Relaxed structures from a DFT study of Sn on Zn's site at the threading screw (c-type) dislocation in ZnO (P63mc)

They can include metastable forms and reference structures, such as a clean host or a free molecule. Learned potentials proposed many of the starting structures, and made any amorphous part.

The defect in the dipole's cell (O336SnZn335, charge +2), relaxed in r2SCAN:
672
Lattice="17.7143 -19.567 2.6031 20.9673 19.567 -2.603 0 0 10.4225" pbc="T T T"
O 27.649 12.126 -1.501
O 18.06 12.091 -1.408
O 16.488 14.857 -1.413
O 21.24 12.123 -1.279
O 24.448 12.13 -1.309
O 19.625 14.957 -1.181
Zn 14.755 10.225 -1.062
O 22.839 14.953 -1.127
Zn 16.399 7.469 -0.86
Zn 27.703 10.252 -0.914
Zn 16.398 12.958 -0.868
O 21.201 17.769 -0.875
Zn 26.095 7.447 -0.755
Zn 18.015 10.218 -0.799
Zn 19.621 7.427 -0.668
Zn 21.236 10.242 -0.683
Zn 24.47 10.252 -0.719
Zn 19.62 13.048 -0.663
Zn 26.091 13.051 -0.72
Zn 18.001 4.645 -0.579
Zn 22.86 7.445 -0.63
Zn 22.852 13.048 -0.613
Zn 17.995 15.846 -0.57
Zn 21.247 4.65 -0.46
Zn 24.503 4.652 -0.487
Zn 21.233 15.843 -0.433
Zn 19.643 1.877 -0.221
Zn 22.898 1.876 -0.18
O 31.989 1.843 -0.105
O 5.112 4.65 -0.133
Zn 21.215 -0.895 0.124
Zn 1.839 0.912 0.059
Zn 5.094 0.9 0.066
Zn 37.235 0.911 0.09
O 8.298 4.769 0.069
Zn 14.61 -0.883 0.178
Zn 24.466 -0.875 0.21
Zn 8.3 0.853 0.168
Zn 33.817 0.94 0.166
O 9.765 2.121 0.151
O 33.963 4.62 0.196
O 29.168 -2.077 0.417
Zn 27.685 -0.75 0.434
O 9.989 7.451 0.416
Zn 16.346 -3.657 0.515
Zn 6.717 3.665 0.479
Zn 26.024 -3.646 0.648
O 11.648 4.637 0.591
O 11.592 10.253 0.583
Zn 11.54 1.537 0.733
O 30.748 4.646 0.722
O 30.923 -4.625 0.769
Zn 13.131 -3.579 0.846
Zn 8.274 6.567 0.847
O 13.214 7.456 0.783
Zn 32.414 3.584 0.889
Zn 9.824 3.914 0.908
O 29.239 7.454 0.938
O 14.808 10.259 0.918
Zn 27.585 -6.602 1.002
O 8.274 -4.607 1.07
O 32.698 -1.979 1.137
Zn 30.846 -1.713 1.118
O 13.451 1.987 1.068
O 14.839 4.688 1.13
O 16.43 7.457 1.119
O 27.63 10.25 1.064
O 16.415 13.06 1.107
Zn 11.563 -6.484 1.228
Zn 29.114 -3.938 1.171
O 9.949 -1.707 1.176
O 27.628 4.622 1.244
Zn 11.536 6.51 1.211
O 26.027 7.445 1.22
O 18.028 10.255 1.177
O 19.622 7.424 1.31
O 22.831 7.44 1.35
O 21.224 10.264 1.296
O 24.428 10.275 1.259
O 19.619 13.097 1.316
O 26.035 13.096 1.261
Zn 9.951 -9.307 1.376
Zn 30.855 -6.55 1.359
O 5.095 -4.61 1.381
O 18.003 4.602 1.401
Zn 30.915 6.508 1.367
Zn 13.136 9.316 1.39
O 22.824 13.09 1.365
O 18.007 15.924 1.408
Zn 9.969 -3.683 1.487
O 21.226 4.61 1.52
O 24.449 4.616 1.495
Zn 29.304 9.331 1.543
O 21.218 15.899 1.544
Zn 8.347 -6.5 1.6
O 6.7 -1.803 1.553
O 29.271 1.741 1.551
Zn 13.148 3.816 1.643
Zn 14.756 6.573 1.649
Zn 14.745 12.108 1.553
Zn 32.535 -3.893 1.695
O 3.48 -1.802 1.709
O 35.674 -1.769 1.657
O 16.364 1.765 1.659
O 26.061 1.814 1.73
Zn 27.689 6.541 1.744
Zn 16.372 9.329 1.701
Zn 27.665 12.094 1.739
O 19.606 1.802 1.76
O 22.848 1.807 1.802
Zn 29.31 3.773 1.753
Zn 26.063 9.325 1.809
Zn 18.001 12.104 1.825
Zn 16.39 14.886 1.798
Zn 17.977 6.508 1.901
Zn 19.609 9.304 1.887
Zn 22.839 9.325 1.929
Zn 24.453 12.13 1.922
Zn 6.754 -3.732 1.981
O 1.843 0.987 2.041
Zn 16.339 3.716 1.99
Zn 21.221 6.518 2.02
Zn 24.456 6.532 1.982
Zn 21.219 12.12 1.952
Zn 3.506 -3.727 2.145
O 17.938 -0.993 2.088
O 21.218 -0.978 2.106
O 5.117 0.99 2.054
O 37.239 1 2.07
Zn 26.087 3.762 2.137
Zn 19.597 14.92 2.052
Zn 22.836 14.914 2.104
O 14.573 -1.048 2.212
O 24.488 -0.974 2.194
Zn 8.258 -0.921 2.249
Zn 11.062 -0.646 2.236
O 8.346 1.018 2.168
O 33.855 1.094 2.169
Zn 19.588 3.73 2.189
Zn 22.836 3.738 2.23
Zn 34.049 -0.884 2.261
Zn 14.636 0.957 2.278
O 19.562 -14.917 2.408
O 19.58 -3.749 2.376
O 22.834 -3.743 2.429
Zn 5.114 -0.95 2.41
O 27.734 -0.981 2.44
Zn 37.312 -0.935 2.448
Zn 21.209 17.695 2.354
O 16.279 -14.923 2.494
O 16.326 -3.752 2.493
Zn 1.873 -0.942 2.452
Zn 30.39 0.579 2.482
Zn 17.965 0.946 2.458
Zn 21.209 0.953 2.518
Zn 27.566 0.97 2.528
O 6.741 3.757 2.469
O 17.946 -12.136 2.605
O 21.199 -12.122 2.583
O 19.58 -9.327 2.627
O 17.963 -6.53 2.603
O 21.204 -6.525 2.565
O 26.078 -3.732 2.634
Zn 24.441 0.971 2.555
O 24.419 -12.085 2.713
O 16.342 -9.343 2.738
O 22.816 -9.307 2.674
O 24.453 -6.525 2.693
O 11.543 1.119 2.675
O 14.693 -12.129 2.795
O 14.722 -6.571 2.801
O 13.08 -3.794 2.833
Zn 16.298 -1.806 2.848
Zn 19.568 -1.828 2.812
Zn 3.483 1.829 2.771
Zn 35.641 1.838 2.849
O 8.341 6.563 2.823
O 26.069 -9.337 2.877
Zn 22.818 -1.824 2.866
Zn 6.708 1.825 2.888
O 9.947 3.848 2.86
O 32.41 3.848 2.867
Zn 17.946 -15.877 2.974
Zn 21.19 -15.886 2.963
O 13.094 -9.319 3.002
O 27.676 -6.55 2.978
O 30.891 -1.166 3.02
O 9.98 9.311 3.027
Zn 14.702 -15.892 3.143
O 11.453 -12.119 3.119
Zn 17.969 -4.624 3.118
Zn 21.187 -4.627 3.083
O 29.262 -3.773 3.144
Zn 26.036 -1.815 3.054
Zn 5.088 4.626 3.087
Zn 19.583 -13.086 3.157
Zn 22.799 -13.09 3.213
Zn 19.587 -7.448 3.224
O 11.489 -6.502 3.208
Zn 24.402 -4.631 3.207
Zn 9.816 1.915 3.194
O 11.598 6.49 3.194
Zn 16.354 -13.088 3.259
Zn 17.984 -10.279 3.282
Zn 21.192 -10.268 3.254
Zn 16.386 -7.463 3.335
Zn 22.794 -7.436 3.272
O 30.916 -6.502 3.342
Zn 14.774 -4.671 3.305
O 30.846 6.521 3.348
Zn 24.388 -10.246 3.388
O 9.88 -9.306 3.353
Zn 13.198 -1.931 3.395
Zn 32.578 2.003 3.421
Zn 8.248 4.671 3.374
Zn 34.122 4.701 3.365
O 13.2 9.287 3.37
Zn 13.126 -13.084 3.511
Zn 14.76 -10.263 3.465
Zn 25.992 -7.476 3.475
Zn 27.538 -4.691 3.542
O 9.765 -3.831 3.456
Zn 29.134 -1.882 3.512
O 29.245 9.325 3.522
O 14.813 12.1 3.533
Zn 13.163 -7.446 3.63
O 8.247 -6.541 3.579
O 13.144 3.58 3.612
O 14.791 6.452 3.624
Zn 9.918 7.428 3.634
Zn 27.634 -10.259 3.652
O 32.528 -3.691 3.661
O 29.123 3.875 3.696
O 27.604 6.571 3.723
O 16.413 9.278 3.679
O 27.629 12.118 3.717
Zn 11.55 -10.257 3.785
Zn 29.238 -7.457 3.793
Zn 11.544 -4.613 3.799
Zn 11.474 4.628 3.845
O 26.022 9.335 3.786
Zn 11.529 10.228 3.818
O 18.045 12.088 3.8
O 16.474 14.889 3.773
O 11.349 -1.376 3.95
Zn 30.926 4.657 3.948
O 18.01 6.457 3.88
O 19.634 9.277 3.864
O 22.834 9.303 3.908
O 21.234 12.122 3.932
O 24.439 12.149 3.901
Zn 9.949 -7.444 3.997
Zn 30.836 -4.668 3.989
O 6.675 -3.641 3.969
O 16.382 3.642 3.968
O 21.23 6.472 3.997
O 24.432 6.481 3.963
Zn 13.121 7.422 4.032
O 19.626 14.943 4.034
O 3.462 -3.667 4.124
O 30.737 1.455 4.083
O 26.044 3.659 4.126
Zn 29.306 7.472 4.15
O 22.841 14.959 4.085
O 8.179 -0.788 4.229
O 19.608 3.671 4.167
O 22.831 3.67 4.21
Zn 14.751 10.216 4.152
Zn 9.558 -2.136 4.327
Zn 32.406 -1.837 4.26
O 34.059 -0.783 4.275
O 14.621 0.842 4.276
Zn 12.772 1.72 4.33
Zn 14.691 4.597 4.321
Zn 16.353 7.416 4.348
Zn 27.686 10.248 4.307
Zn 16.389 12.985 4.327
O 21.214 17.761 4.337
Zn 8.272 -4.753 4.351
O 1.849 -0.883 4.431
O 5.056 -0.871 4.389
O 37.302 -0.876 4.426
O 17.954 0.891 4.435
Zn 17.991 10.209 4.406
O 27.555 0.823 4.498
O 21.213 0.895 4.497
O 24.439 0.887 4.536
Zn 27.601 4.812 4.529
Zn 19.592 7.424 4.54
Zn 26.037 7.505 4.467
Zn 21.218 10.242 4.529
Zn 24.444 10.277 4.496
Zn 19.609 13.034 4.549
Zn 26.083 13.066 4.494
Zn 5.103 -4.646 4.608
Zn 28.919 2.188 4.562
Zn 17.945 4.63 4.634
Zn 22.828 7.455 4.584
Zn 22.84 13.056 4.601
Zn 24.438 4.671 4.722
Zn 17.994 15.816 4.653
O 16.36 -1.87 4.837
O 19.612 -1.869 4.794
O 22.877 -1.872 4.848
Zn 35.652 -1.854 4.83
O 3.524 1.88 4.752
Zn 16.249 1.851 4.789
O 35.743 1.906 4.826
Zn 21.205 4.653 4.75
Zn 21.231 15.837 4.78
O 21.198 -15.814 4.943
Zn 3.471 -1.873 4.947
Zn 6.675 -1.863 4.874
O 6.82 1.865 4.872
O 17.938 -15.805 4.953
O 26.173 -1.872 5.044
Zn 19.562 1.874 4.984
Zn 22.808 1.886 5.046
O 14.681 -15.792 5.118
O 19.585 -13.036 5.135
O 17.969 -4.643 5.098
O 21.221 -4.646 5.063
O 10.155 1.881 5.125
Zn 26.003 1.923 5.074
O 5.152 4.642 5.07
O 16.336 -13.028 5.236
O 22.823 -13.033 5.192
O 21.209 -10.238 5.233
O 19.594 -7.441 5.203
O 24.478 -4.648 5.19
O 17.979 -10.253 5.259
O 16.379 -7.476 5.312
O 22.835 -7.435 5.251
O 14.79 -4.762 5.285
Zn 17.984 -0.886 5.311
Zn 21.222 -0.895 5.336
Zn 1.901 0.908 5.271
Zn 5.153 0.898 5.283
Zn 37.361 0.905 5.3
O 32.843 2.286 5.344
O 8.412 4.646 5.344
O 34.184 4.853 5.339
Zn 17.94 -17.727 5.378
O 14.727 -10.218 5.442
O 24.438 -10.234 5.363
O 13.324 -2.114 5.371
Zn 24.462 -0.884 5.419
Zn 14.783 -0.841 5.392
Zn 8.497 0.889 5.37
Zn 34.191 0.9 5.431
O 13.102 -12.975 5.481
O 26.062 -7.468 5.45
O 27.681 -4.681 5.512
Zn 19.579 -14.94 5.638
O 13.097 -7.443 5.613
Zn 19.592 -3.672 5.61
O 29.515 -1.817 5.61
O 10.006 7.437 5.614
Zn 16.354 -14.932 5.733
Zn 16.363 -3.657 5.705
Zn 22.815 -3.681 5.659
Zn 27.666 -0.789 5.665
Zn 6.744 3.66 5.71
Zn 17.986 -12.132 5.839
Zn 21.193 -12.123 5.814
O 11.49 -10.24 5.766
O 29.316 -7.46 5.773
Zn 17.989 -6.475 5.828
Zn 21.197 -6.482 5.799
O 11.443 -4.63 5.796
O 11.641 4.636 5.817
O 11.595 10.237 5.796
Zn 19.592 -9.301 5.859
Zn 22.796 -9.297 5.912
Zn 24.414 -6.492 5.928
Zn 26.017 -3.673 5.89
Zn 11.551 -1.533 5.947
O 30.841 4.651 5.946
Zn 14.781 -12.096 6.012
Zn 24.386 -12.114 5.959
Zn 16.399 -9.323 5.97
O 9.875 -7.446 5.98
O 30.942 -4.662 5.971
Zn 31.064 1.816 5.954
Zn 8.331 6.481 6.042
O 13.205 7.433 6.008
Zn 26.017 -9.339 6.107
Zn 14.809 -6.566 6.052
Zn 13.263 -3.909 6.123
Zn 9.962 3.579 6.054
O 29.237 7.48 6.134
O 14.809 10.241 6.13
Zn 13.165 -9.308 6.23
Zn 27.619 -6.559 6.201
Zn 32.705 4.029 6.235
O 8.253 -4.68 6.326
Zn 29.21 -3.818 6.3
O 9.643 -1.979 6.271
O 32.53 -1.868 6.331
O 14.82 4.605 6.294
O 16.416 7.427 6.324
O 27.644 10.294 6.286
O 16.447 13 6.302
Zn 11.565 -12.104 6.362
Zn 11.551 -6.506 6.41
O 13.142 1.71 6.402
Zn 11.524 6.481 6.45
O 26.025 7.479 6.445
O 18.034 10.224 6.382
O 29.12 2.021 6.499
O 27.626 4.71 6.5
Zn 30.918 6.559 6.548
O 19.628 7.417 6.519
O 21.23 10.264 6.508
O 24.43 10.291 6.474
O 19.627 13.091 6.529
O 26.049 13.116 6.473
Zn 9.953 -9.309 6.583
Zn 30.851 -6.558 6.603
O 5.093 -4.596 6.588
O 18.007 4.606 6.618
O 22.838 7.44 6.563
Zn 13.14 9.297 6.601
O 22.832 13.1 6.579
O 18.015 15.926 6.636
Zn 13.123 3.683 6.71
O 21.24 4.607 6.731
O 24.464 4.61 6.701
Zn 8.335 -6.566 6.848
Zn 32.508 -3.854 6.842
Zn 9.941 -3.812 6.846
O 6.729 -1.756 6.847
O 35.698 -1.817 6.825
O 16.395 1.808 6.787
Zn 14.745 6.496 6.823
Zn 29.312 9.357 6.754
Zn 14.755 12.094 6.755
O 21.228 15.908 6.757
O 3.49 -1.795 6.929
Zn 16.37 9.301 6.902
Sn 30.828 -1.066 6.959
O 19.62 1.807 6.966
O 22.877 1.805 7.026
O 26.147 1.781 7.039
Zn 29.314 3.883 7.016
Zn 27.691 6.617 7.002
Zn 26.073 9.365 7.029
Zn 18.026 12.065 7.037
Zn 16.452 14.799 7.031
Zn 17.978 6.513 7.111
Zn 19.62 9.294 7.099
Zn 22.847 9.327 7.141
Zn 24.468 12.149 7.135
Zn 6.753 -3.708 7.182
Zn 16.341 3.737 7.212
Zn 21.228 6.516 7.232
Zn 24.464 6.53 7.194
Zn 21.232 12.12 7.165
O 17.97 -0.979 7.3
O 21.238 -0.971 7.318
O 1.883 0.987 7.255
O 5.158 1.003 7.267
O 37.312 0.988 7.289
Zn 26.107 3.754 7.35
Zn 19.615 14.917 7.262
Zn 22.852 14.927 7.316
O 17.987 -17.675 7.359
Zn 3.507 -3.721 7.364
O 14.739 -1.011 7.394
O 24.505 -0.973 7.399
O 34.134 1.009 7.415
O 8.527 1.06 7.405
Zn 19.597 3.734 7.395
Zn 22.851 3.739 7.45
Zn 8.451 -0.947 7.472
Zn 34.181 -0.906 7.542
Zn 12.034 0.64 7.459
O 31.225 0.745 7.514
Zn 14.836 0.926 7.477
O 19.603 -14.91 7.618
O 19.597 -3.739 7.59
O 22.842 -3.739 7.638
O 27.838 -0.969 7.643
Zn 5.124 -0.936 7.638
Zn 37.324 -0.948 7.649
Zn 21.217 17.709 7.565
O 16.355 -14.895 7.711
O 16.344 -3.747 7.696
Zn 1.879 -0.942 7.669
Zn 17.979 0.961 7.656
Zn 21.226 0.96 7.73
O 6.761 3.759 7.688
O 17.981 -12.119 7.817
O 21.226 -12.125 7.794
O 19.599 -9.323 7.838
O 17.98 -6.522 7.809
O 21.216 -6.525 7.778
Zn 24.492 0.973 7.776
Zn 27.889 1.088 7.75
O 24.463 -12.136 7.934
O 16.374 -9.309 7.947
O 22.835 -9.322 7.89
O 24.456 -6.524 7.907
O 26.078 -3.721 7.866
O 11.541 -1.118 7.897
O 14.772 -12.038 7.99
O 14.746 -6.553 8.029
Zn 19.595 -1.818 8.03
Zn 3.521 1.837 7.981
Zn 6.795 1.811 8.037
O 10.012 3.799 8.042
O 8.357 6.57 8.017
O 26.069 -9.363 8.083
O 13.139 -3.84 8.075
Zn 16.374 -1.817 8.12
Zn 22.838 -1.82 8.079
Zn 35.759 1.849 8.134
Zn 17.993 -15.875 8.19
Zn 21.223 -15.886 8.173
O 13.106 -9.294 8.211
O 27.662 -6.609 8.173
Zn 26.072 -1.781 8.237
O 32.475 3.756 8.164
O 9.975 9.311 8.24
Zn 14.767 -15.875 8.323
O 11.486 -12.081 8.347
Zn 17.989 -4.62 8.32
Zn 21.199 -4.627 8.295
O 29.228 -3.89 8.259
Zn 5.109 4.62 8.31
Zn 19.605 -13.083 8.37
Zn 22.818 -13.102 8.429
Zn 19.598 -7.446 8.436
O 11.487 -6.48 8.394
Zn 24.401 -4.629 8.429
Zn 13.27 -1.911 8.422
Zn 32.606 1.816 8.408
O 11.598 6.503 8.431
Zn 16.384 -13.065 8.464
Zn 18.001 -10.268 8.497
Zn 21.205 -10.272 8.467
Zn 22.802 -7.448 8.484
Zn 8.312 4.666 8.512
O 30.848 6.481 8.53
Zn 24.403 -10.288 8.595
O 9.882 -9.272 8.565
Zn 16.413 -7.444 8.564
O 30.912 -6.52 8.579
Zn 14.835 -4.667 8.591
Zn 9.897 1.934 8.601
O 13.202 9.305 8.581
Zn 14.791 -10.197 8.687
Zn 25.979 -7.506 8.684
Zn 27.521 -4.758 8.726
O 13.332 3.836 8.679
Zn 34.18 4.657 8.653
O 29.253 9.297 8.732
O 14.817 12.108 8.739
Zn 13.222 -12.924 8.756
Zn 13.165 -7.42 8.831
O 8.296 -6.444 8.823
O 32.613 -3.859 8.81
O 9.941 -3.575 8.815
O 30.875 -1.631 8.822
O 14.844 6.543 8.803
Zn 27.636 -10.281 8.862
Zn 28.949 -2.083 8.898
Zn 9.917 7.43 8.855
O 16.431 9.315 8.883
Zn 11.555 -10.212 9
Zn 29.233 -7.474 9.01
O 29.316 3.556 8.986
Zn 11.548 4.609 9.016
O 27.672 6.46 8.973
O 26.05 9.296 9.004
Zn 11.526 10.227 9.026
Zn 11.611 -4.623 9.052
O 18.032 6.47 9.093
O 19.649 9.278 9.077
O 22.848 9.296 9.119
Zn 9.966 -7.414 9.231
Zn 30.834 -4.653 9.183
O 6.707 -3.632 9.16
O 11.75 1.387 9.165
O 16.426 3.647 9.202
Zn 30.98 4.641 9.162
O 21.252 6.47 9.209
O 24.459 6.466 9.171
Zn 13.14 7.436 9.223
O 3.484 -3.661 9.342
O 26.099 3.653 9.322
O 19.648 3.671 9.374
O 22.876 3.67 9.426
Zn 29.334 7.45 9.385
Zn 6.737 -7.411 9.548
Zn 8.393 -4.593 9.52
Zn 10.295 -1.716 9.529
O 8.459 -0.828 9.472
O 34.091 -0.803 9.512
O 14.929 0.794 9.458
Zn 13.544 2.138 9.548
Zn 32.659 -2.085 9.575
O 1.867 -0.882 9.647
O 5.131 -0.879 9.614
O 37.301 -0.868 9.63
O 18.056 0.88 9.636
Zn 14.825 4.753 9.578
O 21.283 0.894 9.708
O 27.946 0.906 9.734
Zn 27.77 4.632 9.693
Zn 5.143 -4.621 9.821
O 24.555 0.895 9.752
O 19.595 -1.866 10.012
Zn 6.831 -1.841 9.98
O 3.467 1.879 9.962
O 6.726 1.881 10.026
Zn 29.714 1.911 10.029
Zn 3.514 -1.859 10.149
O 16.29 -1.857 10.105
O 22.878 -1.863 10.062
Zn 35.685 -1.855 10.099
Zn 16.429 1.869 10.109
O 35.515 1.864 10.116
O 17.961 -15.807 10.173
O 21.215 -15.807 10.154
O 26.173 -1.832 10.226
Zn 26.218 1.88 10.16
O 14.71 -15.802 10.321
O 19.584 -13.027 10.349
O 17.943 -4.637 10.304
O 21.212 -4.64 10.275
O 16.335 -13.02 10.447
O 22.824 -13.039 10.407
O 21.202 -10.234 10.445
O 19.578 -7.433 10.415
O 24.47 -4.637 10.408
O 12.96 -1.875 10.353
O 17.961 -10.235 10.475
O 16.336 -7.437 10.54
O 22.826 -7.43 10.461
Zn 17.952 -0.89 10.528
Zn 17.99 -17.728 10.603
O 24.427 -10.243 10.57
O 14.684 -4.645 10.56
O 13.108 -13.024 10.73
O 14.716 -10.224 10.665
O 26.034 -7.493 10.66
O 27.623 -4.754 10.705
Zn 19.599 -14.931 10.85
O 13.08 -7.439 10.811
Zn 19.577 -3.674 10.82
Zn 16.376 -14.923 10.931
Zn 22.807 -3.674 10.872
Zn 17.985 -12.118 11.049
Zn 21.198 -12.12 11.026
O 11.487 -10.249 10.977
O 29.304 -7.459 10.993
Zn 17.974 -6.469 11.048
Zn 21.189 -6.478 11.01
O 11.453 -4.634 11.023
Zn 19.586 -9.295 11.071
Zn 22.794 -9.295 11.118
Zn 24.408 -6.484 11.135
Zn 14.784 -12.098 11.243
Zn 24.397 -12.126 11.158
Zn 16.379 -9.295 11.186
O 9.885 -7.44 11.207
Zn 14.752 -6.486 11.25
Zn 26.004 -9.357 11.321
Zn 13.156 -9.296 11.446
Zn 11.557 -12.114 11.565
O 17.895 -17.689 12.585
